LaIn4 (Imma) was studied in r²SCAN, where its shear modulus equals 24.8 GPa, its Young's modulus equals 64.6 GPa, its Poisson ratio equals 0.30, its density equals 7.43 g/cm³, its hydrostatic bulk modulus equals 53.7 GPa and its universal anisotropy index equals 0.27.

Y4GaAsSe2 (P2/m) was studied in r²SCAN, where its absorption of a small sphere in water (400 to 700 nm) equals 17 μm²/μm³ and its absorption of a small sphere in water (700 to 1350 nm) equals 9.7 μm²/μm³.

Within r²SCAN, NbMnRh6 (P4/mmm) is found to have a formation energy of -0.40 eV/atom.

Hf3ZrCo (Cmmm) was studied in r²SCAN, where its states at Fermi level with spin-orbit coupling equals 1.01 per eV per atom and its cohesive energy with spin-orbit coupling equals 5.76 eV/atom.

TlLaSnBr6 (P-31c) was studied in r2SCAN+rVV10, where its mean Bader charge (Tl) equals 0.73 e, its mean Bader charge (La) equals 2.01 e, its mean Bader charge (Sn) equals 1.21 e and its mean Bader charge (Br) equals -0.66 e.

Y2Ni3CuP4 (P-4m2) was studied in r²SCAN, where its band centre from the Fermi level (filled shells, P 3p) equals -4.88 eV.

Ac3GeSe2 (Immm) was studied in r2SCAN+rVV10, where its nearest neighbours (Ac–Ge) equals 3.14 Å and its nearest neighbours (Ac–Se) equals 3.18 Å.

Rb6ZnS4 (P6_3mc) was studied in HSE, where its computed least direct gap equals 2.75 eV and its computed band gap with spin-orbit coupling equals 2.74 eV.